Computed values

Within r2SCAN, Mn2B (dimanganese boride) [I4/mcm] (uniaxial [100] strain of +3%, laterally clamped) is found to have a N(E) within ~0.2 eV of EF of 0.802 states/eV per atom, a strain energy of 12.72 meV atom⁻¹ and a σ_uniaxial (tensile > 0) of 15.69 GPa.
Within LDA, Cu3Ag3Sn2In2 [Pm] is found to have a N(E) within ~0.2 eV of EF of 0.325 states/eV per atom.
Ti2Ag [I4/mmm] (uniaxial strain ε = -0.75% along [100]) was studied in r2SCAN, where its N(E) within ~0.2 eV of EF equals 0.629 states/eV per atom, its mean carrier speed at the Fermi energy equals 3.548 10⁵ m/s, its strain energy equals 0.529 meV atom⁻¹ and its σ_uniaxial (tensile > 0) equals -0.818 GPa.
Within WC, Ir3AgCu4 [Pmm2] is found to have a N(E) within ~0.2 eV of EF of 0.896 states/eV per atom.
WC-type ruthenium monoboride was studied in SOGGA, where its N(E) within ~0.2 eV of EF equals 0.263 states/eV per atom and its mean carrier speed at the Fermi energy equals 6.827 10⁵ m/s.
NbMnGaC [P-6m2] was studied in WC, where its N(E) within ~0.2 eV of EF equals 0.654 states/eV per atom, its near-EF spin polarization equals -1.34 %, its maximum local spin moment equals 0.936 μB, its magnetocrystalline anisotropy energy E_MCA (positive favors an easy axis) equals -0.025 meV atom⁻¹, its MAE density (easy axis if positive) equals -0.326 MJ/m³ and its atomic orbital magnetic moment (most magnetic element) equals 0.014 μB.
Ru4Co2PdNi [Amm2] was studied in AM05, where its N(E) within ~0.2 eV of EF equals 1.336 states/eV per atom, its near-EF spin polarization equals -4.54 % and its maximum local spin moment equals 1.263 μB.
Within optB88-vdW, TiV2C2 [R-3m] is found to have a N(E) within ~0.2 eV of EF of 0.375 states/eV per atom.
Within LDA, LiZnIn [C2/m] is found to have a N(E) within ~0.2 eV of EF of 0.218 states/eV per atom.
PtAg6 [I4/mmm] was studied in HISS, where its N(E) within ~0.2 eV of EF equals 0.224 states/eV per atom.
Cs2Cd2PBi [P4mm] (on the lattice of Cs2Cd2AsBi) was studied in PBEsol, where its N(E) within ~0.2 eV of EF equals 0.079 states/eV per atom.
Zr8MnNi [C2/m] (+1.5% uniaxial strain along [010], other dimensions held) was studied in LDA, where its N(E) within ~0.2 eV of EF equals 1.273 states/eV per atom.
Within PBEsol, Eu2O2S [P-3m1] is found to have a N(E) within ~0.2 eV of EF of 1.853 states/eV per atom, a near-EF spin polarization of 100 % and a maximum local spin moment of 6.079 μB.
PtO (platinum monoxide) [P6_3mc] was studied in SCAN, where its N(E) within ~0.2 eV of EF equals 0.633 states/eV per atom and its mean carrier speed at the Fermi energy equals 4.333 10⁵ m/s.
Within PBEsol, Ta3Ru [P4/mmm] (+0.75% biaxial strain in the (001) plane) is found to have a N(E) within ~0.2 eV of EF of 0.446 states/eV per atom, a mean carrier speed at the Fermi energy of 5.425 10⁵ m/s, a strain energy of 2.361 meV atom⁻¹ and an avg. in-plane stress (+ = tension) of 2.966 GPa.
Within PBEsol, CrCo2 [Cmcm] is found to have a N(E) within ~0.2 eV of EF of 1.115 states/eV per atom, a shear modulus (VRH average) of 156.3 GPa, an aggregate Young's modulus Y (VRH) of 398.2 GPa, a Poisson's ratio (Voigt–Reuss–Hill average) of 0.274, an isotropic aggregate VP of 7.388 km/s and an aggregate shear-wave velocity VS of 4.121 km/s.
PdNb2S6 [C2/m] (uniaxial strain ε = +1% along [010]) was studied in rev-vdW-DF2, where its N(E) within ~0.2 eV of EF equals 0.158 states/eV per atom.
Sc2Cu2Sn [P4/mbm] was studied in LDA (remark: doubtful), where its N(E) within ~0.2 eV of EF equals 0.471 states/eV per atom.
Within r2SCAN, ZrW3Si2 [Fmm2] is found to have a N(E) within ~0.2 eV of EF of 0.726 states/eV per atom.
ScInGe [Cmcm] was studied in WC, where its N(E) within ~0.2 eV of EF equals 0.415 states/eV per atom.
LiAgInTaTe4 [P222] was studied in LDA, where its N(E) within ~0.2 eV of EF equals 0.476 states/eV per atom.
Within LDA, ZnSe (zinc(II) selenide) [P6_3/mmc] is found to have a N(E) within ~0.2 eV of EF of 0.183 states/eV per atom and a mean carrier speed at the Fermi energy of 3.590 10⁵ m/s.
PbGe3 [P-4m2] (+1% (110) biaxial strain) was studied in BLYP, where its N(E) within ~0.2 eV of EF equals 0.207 states/eV per atom, its mean carrier speed at the Fermi energy equals 5.738 10⁵ m/s, its strain energy equals 1.130 meV atom⁻¹ and its avg. in-plane stress (+ = tension) equals 0.571 GPa.
Ta2Ni [I4/mmm] was studied in vdW-DF-C09, where its N(E) within ~0.2 eV of EF equals 0.938 states/eV per atom and its mean carrier speed at the Fermi energy equals 3.885 10⁵ m/s.
Within PBEsol, YCo2As2 [I4/mmm] is found to have a N(E) within ~0.2 eV of EF of 0.475 states/eV per atom, a near-EF spin polarization of -10.54 %, a maximum local spin moment of 0.700 μB, a MAE density (easy axis if positive) of 0.841 MJ/m³ and an atomic orbital magnetic moment (most magnetic element) of 0.044 μB.
Heusler Ni2MnSb [Fm-3m] was studied in PBEsol, where its N(E) within ~0.2 eV of EF equals 0.554 states/eV per atom, its mean carrier speed at the Fermi energy equals 4.504 10⁵ m/s, its near-EF spin polarization equals -12.07 % and its maximum local spin moment equals 3.472 μB.
Within SOGGA, Tl2RuCl2Br4 [C2/m] (-0.75% (010) biaxial strain) is found to have a N(E) within ~0.2 eV of EF of 0.529 states/eV per atom, a near-EF spin polarization of -83.95 %, a maximum local spin moment of 1.259 μB, a strain energy of 0.341 meV atom⁻¹ and an avg. in-plane stress (+ = tension) of -0.231 GPa.
Within HSE06+D3(BJ), TaMoS2Se2 [R3m] is found to have a N(E) within ~0.2 eV of EF of 0.290 states/eV per atom.
Within HSE06, AgZnTe2 [I-42d] (uniaxial strain ε = -1.5% along [110]) is found to have a N(E) within ~0.2 eV of EF of 0.584 states/eV per atom.
ZrAu2Al [P6_3/mmc] was studied in HSEsol, where its N(E) within ~0.2 eV of EF equals 0.356 states/eV per atom.
FePdS2 [P-6m2] (uniaxial strain ε = -1% along [0001]) was studied in OFR2, where its N(E) within ~0.2 eV of EF equals 0.796 states/eV per atom, its mean carrier speed at the Fermi energy equals 2.577 10⁵ m/s, its near-EF spin polarization equals -26.00 % and its maximum local spin moment equals 1.019 μB.
Zr2Si (dizirconium silicide) [I4/mcm] (uniaxial strain ε = -0.75% along [001]) was studied in HSE06, where its N(E) within ~0.2 eV of EF equals 0.256 states/eV per atom.